When diamond (100) surface, initially bare with (2×1) symmetric dimers, with 15.8 × 10¹⁴ Cl atoms/cm² adsorbed (simulation cell with a 1.01 nm² cross-section parallel to the surface) is calculated with RPBE//r2SCAN+rVV10 (remark: a rebuilt layer, which a real surface needn't reach; r2SCAN+rVV10 missed its lab check on level shifts; r2SCAN+rVV10's magnetism here may be an artefact), the shift of the vacuum level from the unmodified surface (against the potential deep in the slab) is 0.09 eV.
We ran HSE06//r2SCAN+rVV10 on GaN(10-10):NH2,H (one NH2 per top Ga, one H per top N) + 4.1 HF nm⁻² (simulation cell with a 0.99 nm² cross-section parallel to the surface) and found that its shift of the vacuum level from the unmodified surface (against the potential deep in the slab) is -0.20 eV.
We ran HSE06//r2SCAN+rVV10 on I-substituted H/4H-SiC(0001) (one H atop each outermost Si, 3.1 H per nm² replaced) (simulation cell with a 0.98 nm² cross-section parallel to the surface) (remark: on the hexagonally stacked one of this polytype's two terraces; r2SCAN+rVV10 missed its lab check on level shifts) and found that its shift of the vacuum level from the unmodified surface (against the potential deep in the slab) is 0.31 eV.
We ran rev-vdW-DF2//r2SCAN+rVV10 on pristine rutile GeO2(110) after substitution of 2 F for each of 3.7 O/nm² (simulation cell with a 1.07 nm² cross-section parallel to the surface) (remark: sensitive to the slab's thickness) and found that its shift of the vacuum level from the unmodified surface (against the potential deep in the slab) is 0.95 eV.
When initially bare tetragonal SrTiO3(001), SrO-ended, after adsorbing 5.0 HF per nm² (1.21 nm² cell) is calculated with HSE06//r2SCAN+rVV10 (remark: a rebuilt layer, which a real surface needn't reach), the shift of the vacuum level from the unmodified surface (against the potential deep in the slab) is 2.66 eV.
We ran r2SCAN+rVV10 on O/H-Ge(110) (one H atop every surface Ge, 26.5 O per nm²) (simulation cell with a 1.36 nm² cross-section parallel to the surface) (remark: a rebuilt layer, which a real surface needn't reach; this method missed its lab check on level shifts) and found that its shift of the vacuum level from the unmodified surface (against the potential deep in the slab) is 1.53 eV.
When initially bare β-Si3N4(10-10), after replacing 3.0 N per nm² by 3 Br each (1.32 nm² cell) is calculated with r2SCAN+rVV10 (remark: a rebuilt layer, which a real surface needn't reach; this coverage is unstable against its neighbours, or a lower structure was missed), the shift of the vacuum level from the unmodified surface (against the potential deep in the slab) is -0.22 eV.
When initially bare Si0.5Ge0.5(100), with buckled dimers (p(2×2)), after adsorbing 1.6 H per nm² (1.23 nm² cell) is calculated with RPBE//r2SCAN+rVV10 (remark: one random arrangement of the alloy; r2SCAN+rVV10 missed its lab check on level shifts), the shift of the vacuum level from the unmodified surface (against the potential deep in the slab) is -0.04 eV.